HSE06 hybrid DFT gives a defect pair of a missing Hf atom and an interstitial Li atom in m-HfO2 (remark: the host may rearrange around v_Hf–Li_i(+1); the host may rearrange around v_Hf(0)) an E_b (v_Hf^0 + Li_i^+ ⇌ (v_Hf-Li_i)^+, positive if bound) of 2.09 eV.